SiH2CH3 adsorbed on Si-terminated tetragonal MoSi2(112) precovered with 2.4 (CH3)3CN per nm², 1.65 nm² cell by rev-vdW-DF2 -> shortest adsorbate-surface Si-Si bond length 2.42 Å, C-H bond length of the adsorbed species 1.10 Å, C-Si bond length of the adsorbed species 1.90 Å, Si-H bond length of the adsorbed species 1.49 Å